{"formula": "orthorhombic AlInPAs", "sg": "No. 24", "xc": "PBE+D4", "remark": "doubtful: it includes the strain energy of another functional's geometry", "energy relative to the composition-weighted average of In2PAs and Al2PAs in their P-4m2 forms [meV per atom]": -1.482}